Calculations on BaSrMgB2O6 [Cm] with DFT (r2SCAN) (remark: doubtful) yield a hole mass (harmonic mean over directions) of 1.407 m_e.
With MN12-SX, we obtain for Zr3S5Te [P3m1] (-1.5% uniaxial strain along [11-20]) a density of states within about 0.2 eV of the Fermi level of 0.108 states/eV per atom.
Calculations on Lu<sub>2</sub>Pt<sub>2</sub>Ga [C2/m, No. 12] with HISS yield a calculated band gap of 0.00 eV.
With hybrid DFT (HSE06), we obtain for HfSi<sub>2</sub>C<sub>3</sub> [P3m1, No. 156] an energy of formation of -0.14 eV/atom.
With hybrid DFT (HSE06), we obtain for TaNbBi<sub>2</sub> [Pmm2, No. 25] (+2% biaxial strain in the (010) plane, other dimensions held) a calculated band gap of 0.00 eV.
With DFT-PBEsol, we obtain for BaIr<sub>2</sub>Ni [R3m, No. 160] an elastic constant C13 of 18.15 GPa, an elastic constant C33 of 143.8 GPa, an elastic constant C44 of 10.57 GPa and a Poisson's ratio (Hill average) of 0.329.
With DFT (r2SCAN), we obtain for BaCaZnSb2 [Cmc21] (remark: without LO-TO splitting) a top optical phonon of 227 cm-1.
Calculations on FeCo<sub>2</sub>Sb [I4/mmm, No. 139] (-0.5% biaxial strain in the (001) plane) with CHGNet 0.3.0 (machine-learned potential) (remark: without LO-TO splitting) yield a top optical phonon of 162 cm-1.
Calculations on AgZn<sub>2</sub>GaSe<sub>4</sub> [I-42m, No. 121] with DFT (r2SCAN) (remark: without LO-TO splitting) yield a top optical phonon of 249 cm-1.
With r2SCAN+D3(BJ), we obtain for Li<sub>2</sub>BaSe<sub>2</sub> [P-3m1, No. 164] a hole mass (harmonic mean over directions) of 0.578 m_e.
With DFT (r2SCAN), we obtain for K<sub>2</sub>NaTlI<sub>4</sub> [P2/m, No. 10] a lowest optical phonon at the zone centre (negative if imaginary) of 27.42 cm⁻¹, a mean electronic relative permittivity of 3.322 and a long-wavelength refractive index (mean over directions) of 1.823.
Calculations on HfPdAgAl [F-43m] with PET-OMat-S (machine-learned potential) yield a lowest optical phonon at the zone centre (negative if imaginary) of 93.36 cm⁻¹.
Calculations on Cd<sub>2</sub>ZrO<sub>4</sub> [Pbam, No. 55] with DFT (r2SCAN) (remark: without LO-TO splitting) yield a top optical phonon of 643 cm-1.
Calculations on BaClBr [P4/nmm, No. 129] with PET-OMAD-S (machine-learned potential) yield a volume of 34.2 Å³/atom.
Calculations on CaCd<sub>2</sub>Al<sub>2</sub>Se<sub>6</sub> [P1, No. 1] (on the lattice of CaMg2Al2Se6) with DFT-PBEsol (remark: without LO-TO splitting) yield a top optical phonon of 382 cm-1.
With hybrid DFT (HSE06), we obtain for Sr<sub>3</sub>Ca<sub>3</sub>Pt<sub>3</sub>AgAu<sub>2</sub> [C2, No. 5] a volume of 26.6 Å³/atom.
With PET-OMAD-S (machine-learned potential), we obtain for Pb<sub>4</sub>SnSTe<sub>4</sub> [R3m, No. 160] a bulk modulus of 42 GPa.
With N12, we obtain for Cu<sub>2</sub>InGaTe<sub>4</sub> [I-42m, No. 121] a bulk modulus of 49 GPa.
With MS0, we obtain for SrZrAu<sub>2</sub> [P4/mmm, No. 123] a density of states within about 0.2 eV of the Fermi level of 0.717 states/eV per atom and a mean Fermi velocity of 3.996 10⁵ m/s.
Calculations on Ni<sub>4</sub>AgAl<sub>5</sub> [P4/mmm, No. 123] with PET-OMat-S (machine-learned potential) yield a volume of 12.9 Å³/atom.
With DFT-PBEsol, we obtain for Au2Cu3 [I4/mmm] (at 3 GPa) a volume of 13.4 Å³/atom.
Calculations on Ti<sub>2</sub>Mn<sub>2</sub>Al<sub>3</sub>Ga [I4mm, No. 107] with DFT (r2SCAN) (remark: doubtful) yield an energy of mixing from TiMnAl2 and TiMnGa2 in the P4/mmm structure of -1.362 meV/atom.
Calculations on Pb<sub>6</sub>SiO<sub>8</sub> [F-43m, No. 216] with DFT-PBEsol (remark: without LO-TO splitting) yield a top optical phonon of 813 cm-1.
Calculations on Sc<sub>3</sub>AlGeO<sub>8</sub> [Cm, No. 8] with DFT-PBEsol yield a mean electron mass of 0.71 m_e.